First-principles data

We ran r²SCAN on ordered Sr₀.₅Ca₀.₅ [Pmma] and found that its absorptive part of the interband relative permittivity at 0.5 eV is 45, its absorptive part of the interband relative permittivity at 0.75 eV is 33, its absorptive part of the interband relative permittivity at 1 eV is 25, its absorptive part of the interband relative permittivity at 1.25 eV is 19, its absorptive part of the interband relative permittivity at 1.5 eV is 17 and its absorptive part of the interband relative permittivity at 2 eV is 8.1.
We ran r²SCAN on YMgNi₄Sn₂ [R3̄m] and found that its absorptive part of the interband relative permittivity at 0.5 eV is 52, its absorptive part of the interband relative permittivity at 0.75 eV is 24, its absorptive part of the interband relative permittivity at 1 eV is 21, its absorptive part of the interband relative permittivity at 1.25 eV is 17, its absorptive part of the interband relative permittivity at 1.5 eV is 15 and its absorptive part of the interband relative permittivity at 2 eV is 12.
We ran r²SCAN on Ir3ZnB2 [Pmma] and found that its absorptive part of the interband relative permittivity at 3 eV is 14 and its absorptive part of the interband relative permittivity at 5 eV is 9.4.
When BaSn4Bi2 [C2/m] is calculated with r2SCAN+rVV10, the absorptive part of the interband relative permittivity at 3 eV is 15 and the absorptive part of the interband relative permittivity at 5 eV is 3.9.
We ran r²SCAN on La₇Ag [Fm3̄m] and found that its absorptive part of the interband relative permittivity at 3 eV is 7.7 and its absorptive part of the interband relative permittivity at 5 eV is 4.2.
We ran r²SCAN on Ba₂Ag₇Zn₂ [C2/m] and found that its absorptive part of the interband relative permittivity at 0.5 eV is 104, its absorptive part of the interband relative permittivity at 0.75 eV is 63, its absorptive part of the interband relative permittivity at 1 eV is 34, its absorptive part of the interband relative permittivity at 1.25 eV is 23, its absorptive part of the interband relative permittivity at 1.5 eV is 15 and its absorptive part of the interband relative permittivity at 2 eV is 7.2.
When La₂CuGaAl₆ [P4mm] is calculated with r²SCAN, the absorptive part of the interband relative permittivity at 3 eV is 21 and the absorptive part of the interband relative permittivity at 5 eV is 8.0.
We ran r²SCAN on CaPdGa₄ [Pmma] and found that its absorptive part of the interband relative permittivity at 0.5 eV is 40, its absorptive part of the interband relative permittivity at 0.75 eV is 27, its absorptive part of the interband relative permittivity at 1 eV is 33, its absorptive part of the interband relative permittivity at 1.25 eV is 42, its absorptive part of the interband relative permittivity at 1.5 eV is 51 and its absorptive part of the interband relative permittivity at 2 eV is 35.
When Mo₃N₂ [R3̄m] is calculated with r²SCAN, the absorptive part of the interband relative permittivity at 3 eV is 21 and the absorptive part of the interband relative permittivity at 5 eV is 15.
We ran r²SCAN on Zr₆MnAu₂ [P6̄2m] and found that its absorptive part of the interband relative permittivity at 3 eV is 15 and its absorptive part of the interband relative permittivity at 5 eV is 8.0.
We ran r²SCAN on NiCuZn₂ [P4/mmm] and found that its absorptive part of the interband relative permittivity at 3 eV is 14 and its absorptive part of the interband relative permittivity at 5 eV is 9.2.
When Ti₃MoZn₂ [Cmmm] is calculated with r²SCAN, the absorptive part of the interband relative permittivity at 3 eV is 19 and the absorptive part of the interband relative permittivity at 5 eV is 7.8.
We ran r²SCAN on TiPt5Zn2 [I4/mmm] and found that its absorptive part of the interband relative permittivity at 0.5 eV is 52, its absorptive part of the interband relative permittivity at 0.75 eV is 40, its absorptive part of the interband relative permittivity at 1 eV is 21, its absorptive part of the interband relative permittivity at 1.25 eV is 24, its absorptive part of the interband relative permittivity at 1.5 eV is 35 and its absorptive part of the interband relative permittivity at 2 eV is 40.
When CaPd₂Ag₃ [P6/mmm] is calculated with r²SCAN, the absorptive part of the interband relative permittivity at 0.5 eV is 47, the absorptive part of the interband relative permittivity at 0.75 eV is 42, the absorptive part of the interband relative permittivity at 1 eV is 20, the absorptive part of the interband relative permittivity at 1.25 eV is 16, the absorptive part of the interband relative permittivity at 1.5 eV is 12 and the absorptive part of the interband relative permittivity at 2 eV is 8.6.
We ran r²SCAN on Heusler Ru₂MnGa [Fm3̄m] and found that its absorptive part of the interband relative permittivity at 0.5 eV is 33, its absorptive part of the interband relative permittivity at 0.75 eV is 52, its absorptive part of the interband relative permittivity at 1 eV is 52, its absorptive part of the interband relative permittivity at 1.25 eV is 45, its absorptive part of the interband relative permittivity at 1.5 eV is 38 and its absorptive part of the interband relative permittivity at 2 eV is 29.
We ran r²SCAN on Na3Hg2 [P42/mnm] and found that its absorptive part of the interband relative permittivity at 3 eV is 2.2 and its absorptive part of the interband relative permittivity at 5 eV is 2.2.